crystal & symmetry & case & theory & E_f [eV/atom] & expt. \\
\hline
BiInWSe5 (bismuth indium tungsten selenide) & #2 & - & r2SCAN+rVV10 & -0.52 & - \\
SrCaMoO5 (strontium calcium molybdenum oxide) & #14 & - & r²SCAN & -2.78 & - \\
Al1 Fe1 N4 Sc1 V1 & #99 & - & r²SCAN & -1.13 & - \\
O2 Se1 Zn3 & #29 & - & r2SCAN+rVV10 & -1.29 & - \\
Ta7C (tantalum carbide) & #12 & - & r²SCAN & -0.19 & - \\
RuNb2O6 (ruthenium niobium oxide) & #60 & - & r²SCAN & -2.35 & - \\
ScTiO3 (scandium titanium oxide) & #148 & - & r²SCAN & -3.45 & - \\
Pd3SnO5 & P2/m & - & r2SCAN+rVV10 & -1.01 & - \\
FeCuSb (iron copper antimonide) & #160 & - & r²SCAN & 0.22 & - \\
TiRu2O7 & P21/c & - & r2SCAN+rVV10 & -1.71 & - \\
C1 Ca1 F1 Sc1 & #186 & - & r²SCAN & -1.79 & - \\
SrNi2C2 & I4/mmm & - & r²SCAN & 0.16 & - \\
Bi2(SO4)3 (dibismuth trisulfate) & #15 & - & r2SCAN+rVV10 & -1.52 & Bi2(SO4)3 (phase not stated): formation enthalpy -607.1 kcal/mol (298 K) \\
ordered LaBeGe0.5Si0.5 & #44 & - & r²SCAN & -0.61 & - \\
antiperovskite Mn3PtN & - & - & r²SCAN & -0.66 & - \\
AgCrF7 & C2/m & - & r2SCAN+U+rVV10 & -1.95 & - \\
Mn2Ir & P-1 & - & r²SCAN & -0.38 & - \\
MnFeSb (manganese iron antimonide) & #186 & - & r²SCAN & 0.10 & - \\
NbCo2 intermetallic & #139 & - & r2SCAN+rVV10 & -0.03 & NbCo2 (Fd-3m): formation enthalpy -13.7 kcal/mol (298 K) \\
CaPd5C3 (calcium palladium carbide) & #14 & - & r²SCAN & -0.16 & - \\
MnF3 & C2/c & - & r2SCAN+U+rVV10 & -2.77 & formation enthalpy -1071 kJ/mol, or -2.775 eV/atom (298.15 K) \\
La3AgO5 (lanthanum silver oxide) & #11 & - & r²SCAN & -3.08 & - \\
BaNb2Ni intermetallic & #100 & - & r²SCAN & -0.05 & - \\
Ti2Co3CuGa2 & Pn-3m & - & GGA-PBEsol & -0.47 & - \\
Zn3Mn5O8 & R-3m & - & r2SCAN+U & -1.82 & - \\
ordered MgSb0.75As1.25 & #8 & - & r2SCAN+rVV10 & -0.36 & - \\
InMoO3 & R3c & - & r²SCAN & -1.70 & - \\
BaSnRuO5 (barium tin ruthenium oxide) & #160 & - & r²SCAN & -1.94 & - \\
Sr2P (strontium phosphide) & #166 & - & r²SCAN & -1.02 & - \\
LiTi2WN5 (lithium titanium tungsten nitride) & #8 & no spin & r²SCAN & -1.15 & - \\
PdGa2S4 (palladium gallium sulfide) & #65 & no spin & r2SCAN+rVV10 & -0.55 & - \\
V2FeIr intermetallic & #47 & - & r²SCAN & -0.40 & - \\